Calculated properties

[HSE06 on r2SCAN geometries] amorphous ternary oxide containing indium and gallium in a mole ratio of 2 to 1, In atom (bonded to 5 O at 2.03 to 2.30 Å), quenched sample no. 3, free of defects (remark: such values missed their lab check, which had only other elements; a learned potential made the glass): C_Q(¹¹⁵In) = -377 MHz
[HSE06 on r2SCAN geometries] amorphous-phase In2O3, In atom (bonded to 5 O at 2.09 to 2.23 Å) (the lower in coupling of 2 such), quenched sample no. 7, free of defects (remark: such values missed their lab check, which had only other elements; a learned potential made the glass): C_Q(¹¹⁵In) = -178 MHz
[HSE06 on r2SCAN geometries] amorphous mixed oxide of indium, gallium and zinc in the atomic proportions 3:1:1, In atom (bonded to 5 O; 3.53 Å from the defect) at an O vacancy (charge +2; the missing O was bonded to 3 In and 1 Zn; nearest metals In at 2.5 Å, In at 2.6 Å, Zn at 2.7 Å, In at 2.9 Å and In at 3.4 Å) (remark: such values missed their lab check, which had only other elements; a learned potential made the glass): C_Q(¹¹⁵In) = 120 MHz
[HSE06 on r2SCAN geometries] amorphous mixed oxide of indium, gallium and zinc in the atomic proportions 1:1:2, In atom (bonded to 6 O at 2.14 to 2.58 Å), quenched sample no. 7, free of defects (remark: such values missed their lab check, which had only other elements; a learned potential made the glass): C_Q(¹¹⁵In) = 247 MHz
[HSE06 on r2SCAN geometries] amorphous ternary oxide containing indium and zinc in a mole ratio of 5 to 1, In atom (bonded to 6 O; 3.18 Å from the defect) at an O vacancy (charge 0; the missing O was bonded to 3 In; nearest metals In at 2.3 Å, In at 2.3 Å, In at 2.4 Å, In at 2.8 Å and In at 3.2 Å) (remark: such values missed their lab check, which had only other elements; a learned potential made the glass): C_Q(¹¹⁵In) = 180 MHz
[LAK on r2SCAN geometries] amorphous ternary oxide containing indium and gallium in a mole ratio of 1 to 1, In atom (bonded to 6 O; to 7 O without the defect; 2.62 Å from the defect) at interstitial H (charge -1; as a hydroxyl; nearest metals Ga at 2.3 Å, Ga at 2.6 Å, In at 2.6 Å, Ga at 2.6 Å and In at 2.7 Å) (remark: such values missed their lab check, which had only other elements; a learned potential made the glass; metals trap two of the electrons, and in HSE06 such forms are almost never as stable as charge +1; includes a lasting rearrangement of the glass): C_Q(¹¹⁵In) = -180 MHz
[r²SCAN] amorphous mixed oxide of indium, gallium and zinc in the atomic proportions 2:1:3, In atom (bonded to 6 O; to 5 O without the defect; 3.81 Å from the defect) at an O vacancy with one H 3.6 Å away (charge -1; as H on metal; the missing O was bonded to 1 In, 2 Ga and 1 Zn; the metals nearest to the vacant site are Ga at 1.3 Å, In at 1.7 Å, Zn at 2.7 Å, Ga at 3.1 Å and Zn at 3.3 Å) (remark: such values missed their lab check, which had only other elements; a learned potential made the glass; metals trap two of the electrons, and in HSE06 such forms are almost never as stable as charge +1): C_Q(¹¹⁵In) = 171 MHz, electric-field-gradient (EFG) asymmetry η = 0.86
[r²SCAN] amorphous mixed oxide of indium, gallium and zinc in the atomic proportions 2:3:1, In atom (bonded to 6 O; 3.92 Å from the defect) at interstitial H (charge +1; as a hydroxyl; nearest metals Ga at 2.4 Å, Ga at 2.6 Å, In at 2.7 Å, Ga at 2.8 Å and Ga at 3.0 Å) (remark: such values missed their lab check, which had only other elements; a learned potential made the glass): C_Q(¹¹⁵In) = -190 MHz, electric-field-gradient (EFG) asymmetry η = 0.66